According to DFT-r2SCAN, orthorhombic Ni$_2$LuSiH (Cmcm, no. 63) has a mean Bader basin volume V$_{Bader}$ of Lu of 13.8 Å³, a mean Bader basin volume V$_{Bader}$ of Ni of 13.4 Å³, a mean Bader basin volume V$_{Bader}$ of Si of 13.8 Å³ and a mean Bader basin volume V$_{Bader}$ of H of 5.3 Å³.
At the DFT-r2SCAN level, tetragonal Co$_4$YB$_4$ (P4$_2$/nmc, no. 137) shows a mean Bader basin volume V$_{Bader}$ of Y of 12.3 Å³, a mean Bader basin volume V$_{Bader}$ of Co of 10.3 Å³ and a mean Bader basin volume V$_{Bader}$ of B of 8.2 Å³.
According to DFT-r2SCAN, orthorhombic Ag$_2$NaHCl$_4$ (Fmm2, no. 42) has a mean Bader basin volume V$_{Bader}$ of Na of 8.9 Å³, a mean Bader basin volume V$_{Bader}$ of Ag of 20.3 Å³, a mean Bader basin volume V$_{Bader}$ of H of 2.7 Å³ and a mean Bader basin volume V$_{Bader}$ of Cl of 29.3 Å³.
According to DFT-r2SCAN, hexagonal ZnRhLa (P$\bar{6}$2m, no. 189) has a mean Bader basin volume V$_{Bader}$ of La of 21.4 Å³, a mean Bader basin volume V$_{Bader}$ of Rh of 23.6 Å³ and a mean Bader basin volume V$_{Bader}$ of Zn of 17.0 Å³.